Computed values

Compound & Case & Theory & Remark & Result \\
\hline
amorphous GaZnO_x (Ga/Zn = 1/5) & Zn atom (bonded to 4 O; 2.96 Å from the defect) at an O vacancy (charge +2; the missing O was bonded to 2 Ga and 1 Zn; nearest metals Zn at 2.3 Å, Ga at 2.9 Å, Ga at 2.9 Å, Zn at 3.0 Å and Zn at 3.2 Å) & LAK on r2SCAN geometries & such values missed their lab check; a learned potential made the glass; includes a lasting rearrangement of the glass & ⁶⁷Zn quadrupolar coupling constant C_Q 50.0 MHz \\
amorphous 2:1:2 indium-gallium-zinc oxide & Zn atom (bonded to 4 O; 3.13 Å from the defect) at interstitial H (charge -1; as a hydroxyl; nearest metals In at 2.6 Å, In at 2.6 Å, Zn at 2.8 Å, In at 2.9 Å and Zn at 3.1 Å) & LAK on r2SCAN geometries & such values missed their lab check; a learned potential made the glass; it may ionize in a larger cell; metals trap two of the electrons, and in HSE06 such forms are almost never as stable as charge +1 & ⁶⁷Zn quadrupolar coupling constant C_Q -26.0 MHz \\
amorphous 1:1:2 indium-gallium-zinc oxide & Zn atom (bonded to 4 O at 1.96 to 2.07 Å), melt-quench model no. 8, without defects & r²SCAN & such values missed their lab check; a learned potential made the glass & ⁶⁷Zn quadrupolar coupling constant C_Q 11.3 MHz; EFG asymmetry parameter η 0.88 \\
amorphous In-Ga-Zn oxide (In:Ga:Zn = 3:2:1) & Zn atom (bonded to 5 O; to 4 O without the defect; 3.38 Å from the defect) at an O vacancy holding one H (charge -1; as H on metal; the missing O was bonded to 1 In, 2 Ga and 1 Zn; nearest metals Ga at 1.8 Å, Ga at 2.2 Å, In at 2.5 Å, Ga at 3.0 Å and Zn at 3.2 Å) & HSE06 on r2SCAN geometries & such values missed their lab check; a learned potential made the glass; it may ionize in a larger cell; metals trap two of the electrons, and in HSE06 such forms are almost never as stable as charge +1; includes a lasting rearrangement of the glass; the sign means little, as η is near 1 & ⁶⁷Zn quadrupolar coupling constant C_Q -20.7 MHz \\
amorphous 2:1:3 indium-gallium-zinc oxide & Zn atom (bonded to 4 O; 2.68 Å from the defect) at interstitial H (charge -1; as a hydroxyl; nearest metals Zn at 2.4 Å, Ga at 2.4 Å, Zn at 2.4 Å, Zn at 2.7 Å and Ga at 3.1 Å) & HSE06 on r2SCAN geometries & such values missed their lab check; a learned potential made the glass; it may ionize in a larger cell; metals trap two of the electrons, and in HSE06 such forms are almost never as stable as charge +1 & ⁶⁷Zn quadrupolar coupling constant C_Q -13.6 MHz \\
amorphous 1:1:4 indium-gallium-zinc oxide & Zn atom (with a share of the trapped electrons; neighbours O at 2.02, 2.04 and 2.08 Å; nearest metal Ga at 2.56 Å; 1.73 Å from the defect) at an O vacancy (charge 0; the missing O was bonded to 1 Ga and 2 Zn; nearest metals Ga at 1.5 Å, Zn at 1.7 Å, Zn at 2.2 Å, Zn at 3.1 Å and Zn at 3.2 Å) & r²SCAN & such values missed their lab check; a learned potential made the glass & ⁶⁷Zn quadrupolar coupling constant C_Q 12.2 MHz; EFG asymmetry parameter η 0.51 \\
amorphous 1:2:1 indium-gallium-zinc oxide & Zn atom (with a share of the trapped electrons; neighbours O at 1.91, 2.16 and 2.23 Å; nearest metal Ga at 2.35 Å; 2.37 Å from the defect) at interstitial H (charge -1; as a hydroxyl; nearest metals Ga at 2.2 Å, Zn at 2.4 Å, Zn at 2.5 Å, Ga at 2.5 Å and Zn at 2.6 Å) & r²SCAN & such values missed their lab check; a learned potential made the glass; metals trap two of the electrons, and in HSE06 such forms are almost never as stable as charge +1; includes a lasting rearrangement of the glass & ⁶⁷Zn quadrupolar coupling constant C_Q -35.2 MHz; EFG asymmetry parameter η 0.36 \\
amorphous InZnO_x (In/Zn = 2/1) & Zn atom (bonded to 4 O; 2.60 Å from the defect) at interstitial H (charge -1; as a hydroxyl; nearest metals Zn at 2.4 Å, Zn at 2.6 Å, In at 2.7 Å, In at 2.8 Å and In at 2.8 Å) & r²SCAN & such values missed their lab check; a learned potential made the glass; it may ionize in a larger cell; metals trap two of the electrons, and in HSE06 such forms are almost never as stable as charge +1 & ⁶⁷Zn quadrupolar coupling constant C_Q -21.9 MHz; EFG asymmetry parameter η 0.44 \\